Simulation summary

r2SCAN+SOC predicts that the (11-20) surface of W2RuIr4Cu (P3m1) (6.8 Å film) (remark: doubtful: it includes the strain energy of another functional's geometry) has a surface energy of 3.2 J/m2.

PET-OMat-S (machine-learned potential) gives the (0001) Ag6Al surface (#148) (9.3 Å thick) a surface energy of 0.8 J/m2.

DFT-HSE06 predicts that the (10-10) PdZn5 surface (#189) (16.3 Å thick) (remark: doubtful: it includes the strain energy of another functional's geometry) has a surface energy of 0.9 J/m2.

r2SCAN+SOC gives the (110) TlInF3 surface (#12) (4.2 Å thick) (remark: doubtful: it includes the strain energy of another functional's geometry) a surface energy of 0.2 J/m2.